First-principles data

Ag$_2$Y$_3$Zn$_9$ (Immm, No. 71) / r²SCAN / average Bader volume per Y atom 16.2 Å^3 / average Bader volume per Ag atom 20.9 Å^3 / average Bader volume per Zn atom 17.8 Å^3